Computed values

TaNi5 [Cmmm], -0.75% biaxial strain in the (001) plane | DFT (PBEsol) | minimum optical phonon frequency ω_min at the Γ point (imaginary modes negative) 152.0 cm-1